We ran r2SCAN+rVV10 on perovskite BaTiO3 with 2 La for Ba and 2 Ga for Ti in 8 formula units (one quasi-random cell, stress-free, space group Cm) (remark: not checked against measurements) and found that its average distance from La to its bonded neighbors is 2.700 Å, its min. La bond length is 2.535 Å, its La effective coordination number is 11.3, its maximum La displacement from the ideal position is 0.17 Å, its average distance from Ba to its bonded neighbors is 2.827 Å and its min. Ba bond length is 2.759 Å.